HSE06-D3(BJ)//r2SCAN+rVV10 run on (110) MgF2, ligand transfer F* + SiCl3(CH3) → Cl* + SiFCl2(CH3), which hands Cl to a top Mg atom (originally bonded to 5 F), 1.58 nm² supercell (remark: not checked against measurements) finished: energy of the most stable bound state found, relative to the separated reactants = -1.38 eV
r2SCAN+rVV10 run on fluorinated wurtzite ZnO(10-10) with 11.9 F/nm², ligand transfer F* + SiCl2(CH3)2 → Cl* + SiFCl(CH3)2, which hands Cl to a top Zn atom (originally bonded to 4 F and 1 O), 1.34 nm² supercell (remark: not checked against measurements; the surface is metastable, as it has a lower form) finished: energy of the most stable bound state found, relative to the separated reactants = -1.74 eV, E(separated products) − E(most strongly bound state found) = 0.73 eV
ωB97M-V//r2SCAN+rVV10 run on amorphous-state GaF3, ligand transfer F* + TiCl4 → Cl* + TiFCl3, which hands Cl to a top Ga atom (originally bonded to 5 F), 1.39 nm² supercell (remark: not checked against measurements; one site of one small amorphous model) finished: energy of the most stable bound state found, relative to the separated reactants = -2.33 eV, E(separated products) − E(most strongly bound state found) = 1.68 eV
ωB97M-V//r2SCAN+rVV10 run on (111) CaF2, ligand transfer F* + TiCl4 → Cl* + TiFCl3, which hands Cl to a top Ca atom (originally bonded to 7 F), 1.52 nm² supercell (remark: not checked against measurements) finished: energy of the most stable bound state found, relative to the separated reactants = -1.63 eV, E(separated products) − E(most strongly bound state found) = 1.19 eV
HSE06-D3(BJ)//r2SCAN+rVV10 run on β-ZrF4 (-111) surface, ligand transfer F* + Ga(CH3)3 → CH3* + GaF(CH3)2, which hands CH3 to a top Zr atom (originally bonded to 6 F), 1.80 nm² supercell (remark: not checked against measurements) finished: energy of the most stable bound state found, relative to the separated reactants = -0.76 eV, E(separated products) − E(most strongly bound state found) = 1.85 eV
HSE06-D3(BJ)//r2SCAN+rVV10 run on α-AlF3 (01-12) surface with one additional AlF3 unit on it, ligand transfer F* + AlH(CH3)2 → H* + AlF(CH3)2, which hands H to the added Al atom (originally bonded to 5 F), 1.92 nm² supercell (remark: not checked against measurements) finished: energy of the most stable bound state found, relative to the separated reactants = -2.96 eV, E(separated products) − E(most strongly bound state found) = 2.74 eV
RPBE//r2SCAN+rVV10 run on YF3(010), ligand transfer F* + HCl → Cl* + HF, which hands Cl to a top Y atom (originally bonded to 8 F), 1.66 nm² cell (remark: not checked against measurements) finished: energy of the most stable bound state found, relative to the separated reactants = -0.08 eV, E(separated products) − E(most strongly bound state found) = 0.38 eV
HSE06-D3(BJ)//r2SCAN+rVV10 run on (-111) HfF4, ligand transfer F* + Hhfac → hfac* + HF, which hands hfac to a top Hf atom (originally bonded to 6 F), 1.78 nm² supercell (remark: not checked against measurements) finished: energy of the most stable bound state found, relative to the separated reactants = -1.33 eV, E(separated products) − E(most strongly bound state found) = 0.82 eV
ωB97M-V//r2SCAN+rVV10 run on fluorinated (0001)-oriented alpha-phase Al2O3, fluorine areal density 10.2×10¹⁴ cm⁻², ligand transfer F* + SiHCl(CH3)2 → H* + SiFCl(CH3)2, which hands H to a top Al atom (originally bonded to 2 O and 2 F), 1.37 nm² supercell (remark: not checked against measurements; the starting site has a lower form) finished: energy of the most stable bound state found, relative to the separated reactants = -0.70 eV, E(separated products) − E(most strongly bound state found) = 0.91 eV
ωB97M-V//r2SCAN+rVV10 run on (110) ZnF2, ligand transfer F* + AlCl3 → Cl* + AlFCl2, which hands Cl to a top Zn atom (originally bonded to 5 F), 1.65 nm² supercell (remark: not checked against measurements) finished: energy of the most stable bound state found, relative to the separated reactants = -3.34 eV, E(separated products) − E(most strongly bound state found) = 2.82 eV
rev-vdW-DF2//r2SCAN+rVV10 run on (111) CdF2, ligand transfer F* + TiCl4 → Cl* + TiFCl3, which hands Cl to a top Cd atom (originally bonded to 7 F), 1.50 nm² supercell (remark: not checked against measurements) finished: energy of the most stable bound state found, relative to the separated reactants = -1.90 eV, E(separated products) − E(most strongly bound state found) = 0.96 eV
rev-vdW-DF2//r2SCAN+rVV10 run on InF3(01-12), ligand transfer F* + B(CH3)3 → CH3* + BF(CH3)2, which hands CH3 to a top In atom (originally bonded to 6 F), 1.17 nm² cell (remark: not checked against measurements) finished: energy of the most stable bound state found, relative to the separated reactants = -1.13 eV, E(separated products) − E(most strongly bound state found) = 0.91 eV